Computed values

CaMg5ZnCu (Imm2) was studied in r²SCAN, where its avg. distance from Zn to its 7 NNs equals 2.809 Å.